First-principles data

Within LDA, MgAlFe2Ni4C2 [I4/mmm] is found to have a density of states within about 0.4 eV of the Fermi energy of 0.581 states/eV per atom.